r²SCAN+rVV10 with HSE06 band edges gives an oxygen-for-antimony substitution in Sr2MgSb2 (space group Cmc21, No. 36) (site 4a at 0 0.17 0.74) a ZPL (h⁺ capture at q = 0) of 0.98 eV, a dFC (hole capture, initial charge state 0) of 0.41 eV, an average phonon energy ⟨ħω⟩ for hole trapping at a defect of charge 0 of 27 meV, a lower-bound Huang-Rhys factor for capture of a hole by the defect with charge 0 of 15.2, a ΔEb (classical, nonradiative hole capture, q = 0) of 0.19 eV and a peak emission energy Eem for hole capture at charge 0 (if radiative) of 0.56 eV.